Simulation summary

Calculations on WOCl4 adsorbed on a full inhibitor layer of butanethiol (bound by BuSH → C4H9S* + ½ H2; 6.1 per nm²), less one molecule per cell, on clean (110) surface of tungsten (1.48 nm² periodic slab model) with optB88-vdW//r2SCAN+rVV10 (remark: not checked against measurements; it binds more strongly between the inhibitors; the adsorbed precursor is ionized, so this holds only at about one per cell; the reference layer relaxed to a lower form) yield an adsorption energy of the intact molecule, negative when bound of -1.75 eV. Calculations on HfCl4 adsorbed on a full inhibitor layer of octylphosphonic acid (bound by OctPO3H2 + OH* → PC8H17O3* + H* + H2O; 5.0 per nm²), less one molecule per cell, on a-HfO2 (6.7 OH/nm²) (1.19 nm² periodic slab model) with r2SCAN+rVV10 (remark: not checked against measurements; includes a rearrangement of the surface; one patch of a glass that a learned potential made; the reference layer relaxed to a lower form) yield an adsorption energy of the intact molecule, negative when bound of -1.62 eV.